Computed values

Formula & Space group & Case & Method & Result \\
\hline
CaMg2PAs & P3m1 & - & PET-OMat-S (machine-learned potential) & lowest optical-branch frequency at the BZ center (negative for an imaginary mode) 129.8 cm-1; lattice thermal conductivity at 300 K, averaged over x, y and z 4.625 W/mK; lattice contribution to the thermal conductivity normal to the c axis at 300 K 5.002 W/mK; κ_L along the c axis at 300 K 3.870 W/mK; κ_l,avg (300 K, no isotope scattering) 4.681 W/mK \\
Au2Cs3I & Immm & [001] axis strained uniaxially by -2% & hybrid DFT (HSE06) & lowest optical-branch frequency at the BZ center (negative for an imaginary mode) 26.38 cm-1 \\